Calculated properties

Within ωB97M-V//ωB97X-D3(BJ), the gas-phase dissociative ionization e⁻ + Zr(NCO)(OMe)3 → Zr(OMe)3⁺ + NCO + 2 e⁻ (remark: not checked against measurements) is found to have a thermochemical onset at 0 K of 11.10 eV.
a short-circuited ZrB2(0001)/Al0.75Sc0.25N(0001)/ZrB2(0001) capacitor with a wurtzite film and Zr-terminated electrodes (t = 8 cation layers, ordered zigzag chains of minority cations, ZrB2 (AlB2 type) strained to film, monodomain, abrupt interfaces) was studied in PBEsol on r2SCAN+rVV10 geometries (remark: the same calculation in r2SCAN+rVV10 missed its lab check; carriers spilled into the film in r2SCAN+rVV10, so barriers and fields reflect a pinned band edge, not the interface; includes any change in the interface's bonding), where its change in electron Schottky barrier height on polarization reversal (P away from minus toward the electrode) equals -1.76 eV.
Within scalar-relativistic r2SCAN, an isolated pair of neutral As and Nb atoms (lowest electronic state found, relative to the separate atoms) (remark: not checked against measurements) is found to have an interatomic potential energy U(r) at r = 0.3 Å of 8570.8 eV, an interatomic potential energy U(r) at r = 0.35 Å of 5768.5 eV, an interatomic potential energy U(r) at r = 0.4 Å of 3990.4 eV, an interatomic potential energy U(r) at r = 0.45 Å of 2872.6 eV, an interatomic potential energy U(r) at r = 0.5 Å of 2123.2 eV and an interatomic potential energy U(r) at r = 0.6 Å of 1122.8 eV.
A Zn atom (bonded to 5 O at 2.02 to 2.07 Å) in amorphous In-Zn oxide (In:Zn = 5:1) (defect-free, quenched sample 1) was studied in r2SCAN (remark: such values missed their lab check; a learned potential made the glass), where its C_Q (e²qQ/h) of ⁶⁷Zn equals 17.8 MHz and its asymmetry parameter η of the electric field gradient tensor equals 0.20.
an isolated neutral Ga–Ir atom pair (lowest electronic state found, relative to the separated-atom limit) was studied in scalar-relativistic r2SCAN (remark: not checked against measurements), where its interatomic potential energy U(r) at r = 0.8 Å equals 472.4 eV and its interatomic potential energy U(r) at r = 0.9 Å equals 285.6 eV.
hydrolysis of the Ga–N bond in the GaN cluster model Ga(OH)2(H2O)-NH2 by H2O in aqueous solution (hydrolytic cleavage in neat water with 3 additional explicit waters) was studied in LC-ωPBE-D3(BJ)/SMD//B3LYP-D4 (remark: this method missed its lab check; the metal has fewer neighbors than in many solids, so may react far more easily than its film; the metal may hold too few waters; ωB97M-V's barriers on metals are below measured ones), where its Gibbs free energy barrier at 25 °C (largest rise from the reactants or any preceding minimum) equals 54.0 kJ mol⁻¹ and its log10 of the Eyring rate constant per bond (s⁻¹) in pure water at 25 °C equals 3.3.
Within HSE06 on r2SCAN geometries, an O atom (bonded to 3 In and 1 Zn; 3.52 Å from the defect) at an O vacancy (charge +2; the missing O was bonded to 1 In and 3 Zn; nearest metals Zn at 2.1 Å, In at 2.2 Å, Zn at 2.3 Å, Zn at 2.4 Å and In at 3.4 Å) in amorphous InZnO_x (In/Zn = 1/3) (remark: such values missed their lab check; a learned potential made the glass; includes a lasting rearrangement of the glass) is found to have a NQCC C_Q for ¹⁷O of 2.67 MHz.
the elementary step SiCl3OCH(CH3)2* → CH3CH(CH3)O* + SiCl3* over the Si termination of C49-TiSi2(021) indexed with a < c < b was studied in harmonic transition-state theory on optB88-vdW//rev-vdW-DF2 (remark: the same calculation in rev-vdW-DF2 missed its lab check on barriers; a lower path, on which other bonds change too, may exist), where its log10 of the forward rate constant in s⁻¹ at 200 °C equals -3.4, its log10 of the forward rate constant in s⁻¹ at 300 °C equals -0.8, its log10 of the forward rate constant in s⁻¹ at 400 °C equals 1.0, its log10 of the reverse rate constant in s⁻¹ at 300 °C, per site at unit coverages equals -8.3 and its log10 of the reactive sticking coefficient at 300 °C equals -12.2.
interstitial H in amorphous Ga-Zn oxide (Ga:Zn = 1:5) (mean over sites, Fermi level at the conduction band minimum, against ½H2) was studied in HSE06 (remark: a learned potential made the glass; not checked against measurements; some of its traps are shallow in r2SCAN, and may ionise in a larger cell), where its defect formation energy, q = -1 equals 0.43 eV.
Within PBEsol, hcp Ru (11-24)[1-100] symmetric tilt grain boundary containing Co (A = 0.65 nm² per solute) (remark: only its sign in r2SCAN was checked against measurements) is found to have a solute-induced change in the work of separation per solute atom in the Rice-Wang model, lowest-energy site on either fracture surface (negative = embrittling) of -0.23 eV.
V_O defect in amorphous In-Ga oxide, In/Ga = 2/1 (number of atoms: 180, sample index: 1, Fermi level: CBM, reference: ½O2) was studied in r2SCAN (remark: a learned potential made the glass; not checked against measurements), where its formation energy of the most favorable site in the +2 charge state equals 1.40 eV and its formation energy of the most favorable site in the 0 charge state equals 2.78 eV.
Within r2SCAN with HSE06 band edges + a hydrogenic model with r2SCAN's band mass, Bi on Si's site in zinc-blende GeSi (space group F-43m) (in the growth that favours it most, with chemical potentials relative to the elements of 0 eV for Bi and 0 eV for Si) (remark: not checked against measurements) is found to have a charge-state 0 formation energy (EF at the VB maximum) of 1.85 eV.